clean Ru(0001), full inhibitor layer of methoxytrimethylsilane (bound by SiMe3(OMe) → SiC4H11O* + ½ H2), in-plane cell area 1.57 nm², areal density of 2.5 molecules/nm²
functional: r2SCAN+rVV10
remark: a molecule has in effect broken
mean Si-Ru bond length to the surface: 2.36 Å
mean C-Ru bond length to the surface: 2.16 Å
mean O-Ru bond length to the surface: 2.26 Å
average Bader partial charge of the largest surface-bound fragment of a molecule: -0.40 e
μ_cell(inhibited) − μ_cell(uninhibited), positive for the positive end outward: 1.70 e Å